formula	space group	system	method	remark	result
one Cu atom on free-standing pristine monolayer InSe	-	-	HSE06+rVV10 on r2SCAN+rVV10 geometries	the same calculation in r2SCAN+rVV10 missed its lab check; may not be converged	transition-state energy relative to the isolated atom, for passage through the sheet -1.00 eV
amorphous HfO2 with 6.7 OH per nm²	-	Ga atom (bonded to 3 C, and to O of the surface) of intact adsorbed GaMe3, coverage 0.84 per nm²	r2SCAN on r2SCAN+rVV10 geometries	one small patch, and a learned potential made the glass	ground-state Bader charge of Ga 1.36 e; final-state partial charge on Ga from Bader analysis, including the charge of the core hole 1.65 e; number of electrons gained by the adsorbate on core-hole formation from Bader analysis, which overestimates the charge transfer 0.14
pair of neutral N and Mg atoms in vacuum	-	collision: head-on, energy: CM frame, electronic state: lowest found	scalar-relativistic LDA	not checked against measurements	apsis of the collision at 1000 eV 0.2877 Å; apsis of the collision at 3000 eV 0.1599 Å
F⁻-promoted hydrolytic cleavage of the Si–N bond of SiF3-N(SiH3)2 (a cluster representing silicon nitride) in water	-	3 additional explicit water molecules, 1 M etchant, associative mechanism	ωB97M-V/C-PCM//B3LYP-D4	this method missed its lab check; ωB97M-V's Si-N barriers are far below those from measured etch rates	largest free energy barrier at 25 °C measured from the reactants or any preceding on- or off-pathway minimum 62.5 kJ mol⁻¹; lg(k/s⁻¹) per bond from Eyring theory at 25 °C and c(etchant) = 1 mol/L 1.8
third transition state in the aqueous cleavage of the Si-N bond of Si(NH2)3-N(CH3)2 (a cluster model of SiCN) by F⁻	-	3 further explicit waters, etchant at 1 mol/L, associative path; at this point: Si-N breaks	B3LYP-D4/C-PCM	-	r(Si–N_leaving) 2.907 Å; magnitude of the unstable-mode frequency 117 cm⁻¹
the gas-phase dissociative electron attachment e⁻ + SnF4(PMe3) → SnF4⁻ + PMe3	-	-	B2GP-PLYP-D3(BJ)//ωB97X-D3(BJ)	not checked against measurements	thermochemical onset at 0 K -0.96 eV
D022 Al3V	I4/mmm	r2SCAN structure	DFT (PBEsol)	-	ballistic-limit conductance per cross-sectional area, current crossing the (001) plane 0.122 ×10¹⁵ S/m²; ballistic-limit conductance per cross-sectional area, current crossing the (100) plane 0.0962 ×10¹⁵ S/m²; ballistic-limit conductance per cross-sectional area, current crossing the (110) plane 0.0928 ×10¹⁵ S/m²; ballistic-limit conductance per cross-sectional area, current crossing the (101) plane 0.105 ×10¹⁵ S/m²; ballistic-limit conductance per cross-sectional area, current crossing the (111) plane 0.0992 ×10¹⁵ S/m²
gas-phase ion-pair formation e⁻ + InH3(PMe3) → InH3⁻ + PMe3⁺ + e⁻	-	-	ωB97M-V//ωB97X-D3(BJ)	not checked against measurements	thermochemical onset at 0 K 8.11 eV